Calculations on Pb₅MgSe₃Te₃ (P3m1, #156) (-1.5% equibiaxial strain in (112̄0)) with r²SCAN yield an energy relative to the unstrained cell of 3.500 meV/atom and a mean in-plane stress, positive in tension of -1.244 GPa.
Calculations on C₂H₆Cl₅TaTe (Cmc2₁, #36) ([010]–[001] shear strain: +1.8%) with MACE-MPA-0+D3(BJ) (machine-learned potential) yield an energy relative to the unstrained cell of 0.096 meV/atom and a shear stress of 0.098 GPa.
Calculations on K4NiPdS4 (C2/m) (-3.6% biaxial strain in the (001) plane) with r²SCAN yield an energy relative to the unstrained cell of 13.17 meV/atom and a mean in-plane stress, positive in tension of -2.556 GPa.
Calculations on CaZrSeO₆ (P312, #149) (-1.6% equibiaxial strain in (112̄0)) with GGA-PBEsol yield an energy relative to the unstrained cell of 3.766 meV/atom and a mean in-plane stress, positive in tension of -2.682 GPa.
Calculations on D1a TiCu₄ (+4.5% equibiaxial strain in (001)) with PET-OMat-S (machine-learned potential) yield an energy relative to the unstrained cell of 11.13 meV/atom and a mean in-plane stress, positive in tension of 2.572 GPa.
With PET-MAD-S 1.6 (machine-learned potential), we obtain for Pb₇SnSe₈ (Fm3̄m, #225) (+1% equibiaxial strain in (001)) an energy relative to the unstrained cell of 2.248 meV/atom and a mean in-plane stress, positive in tension of 1.173 GPa.
With r²SCAN, we obtain for AgCd₂GaSe₄ (Cm, #8) (+1% equibiaxial strain in (010)) an energy relative to the unstrained cell of 1.089 meV/atom and a mean in-plane stress, positive in tension of 0.742 GPa.
With MS2, we obtain for B2 IrAl (Pm3̄m, #221) (uniaxially strained by +1.5% along [001]) an energy relative to the unstrained cell of 2.183 meV/atom and a uniaxial stress, positive in tension of 2.030 GPa.
Calculations on delafossite CuInO2 (R-3m) (-1% uniaxial strain along [1-100]) with DFT-LDA yield an energy relative to the unstrained cell of 0.547 meV/atom and a uniaxial stress, positive in tension of -1.309 GPa.
Calculations on In₂F₃ (C2/m, #12) (+0.75% equibiaxial strain in (001)) with r²SCAN yield an energy relative to the unstrained cell of 0.172 meV/atom and a mean in-plane stress, positive in tension of 0.501 GPa.
With r²SCAN, we obtain for NbAs (I4₁md, #109) ([100]–[001] shear strain: +1.5%) an energy relative to the unstrained cell of 0.970 meV/atom and a shear stress of 1.176 GPa.
With PET-MAD-S 1.6 (machine-learned potential), we obtain for W3GaC2 (P63/mmc) (-0.8% biaxial strain in the (0001) plane) an energy relative to the unstrained cell of 1.056 meV/atom and a mean in-plane stress, positive in tension of -1.606 GPa.